First-principles data

r2SCAN with semicore states gives an O atom (bonded to 1 Ga and 2 Zn at 1.80 to 1.94 Å) in low-density amorphous InGaZnO4 (5.24 g/cm³) (defect-free, melt-quenched sample 8) (remark: such values missed their lab check; a learned potential made the glass) a NQCC C_Q for ¹⁷O of 4.81 MHz.